Simulation summary

[PET-OMat-S (machine-learned potential)] LaPd (Pnma): bulk modulus = 66 GPa
[r²SCAN] In4GeP2Te (I-42m): bulk modulus = 54 GPa
[PET-MAD-S 1.6 (machine-learned potential)] Cd5Hg3Se6Te2 (R3m): bulk modulus = 44 GPa
[PET-MAD-S 1.6 (machine-learned potential)] KLiPb2S3 (Cm): bulk modulus = 9 GPa
[r²SCAN] NaMg5 (P6/mmm), with the lattice vectors of SrMg5: bulk modulus = 24 GPa
[r²SCAN] CaTl2Bi2 (P63/mmc): bulk modulus = 29 GPa
[GGA-PBEsol] ZrRhPdAg (Pmmm): bulk modulus = 187 GPa
[GGA-PBEsol] Ag8Sn (I4/mmm): bulk modulus = 111 GPa
[MACE-MPA-0 (machine-learned potential)] SrZrTeO6 (P312): bulk modulus = 84 GPa
[MACE-MPA-0 (machine-learned potential)] Pt2SeO (P4/mmm): bulk modulus = 148 GPa
[HSE] Ni3Mo2Al (P4/mmm): bulk modulus = 231 GPa
[GGA-PBEsol] Ca2IrBiO6 (R-3): bulk modulus = 123 GPa
[PET-MAD-S 1.6 (machine-learned potential)] Ca4ZnTe5 (R-3m): bulk modulus = 42 GPa
[PET-OMat-S (machine-learned potential)] Ru2Co2Ni (I4mm): bulk modulus = 200 GPa
[GGA-PBEsol] Rb2Ag2HfSe4 (C222): bulk modulus = 25 GPa
[MACE-MPA-0 (machine-learned potential)] HgBe6Te7 (I-4m2): bulk modulus = 60 GPa